Calculated properties

compound  symmetry  functional  result
Pt2AgGa  P4/mmm  PET-OMat-S (machine-learned potential)  E_f -0.4 eV per atom
Al2In3NSb4  Imm2, no. 44  r2SCAN+rVV10  near-Fermi-level density of states (DOS, window half-width ≈ 0.2 eV) 0.066 states/eV per atom